DFT results

amorphous In-Ga oxide (In:Ga = 2:1), In atom (with a share of the trapped electrons; neighbours O at 2.09, 2.23, 2.31 and 2.49 Å; nearest metal Ga at 3.34 Å; 3.39 Å from the defect) at interstitial H (charge -1; as a hydroxyl; nearest metals Ga at 2.6 Å, In at 2.7 Å, In at 2.7 Å, In at 2.8 Å and Ga at 3.0 Å) by DFT-r2SCAN (remark: not checked against measurements; a learned potential made the glass; it may ionize in a larger cell; metals trap two of the electrons, and in HSE06 such forms are almost never as stable as charge +1; without the cell's charged background, about 0.2 eV higher per unit of positive charge; with the core hole its sign may differ) -> initial-state chemical shift of the In 1s binding energy from its mean in the defect-free film 0.41 eV, initial-state contribution to the In 1s binding energy shift, referenced to the same atom with no defect present 0.37 eV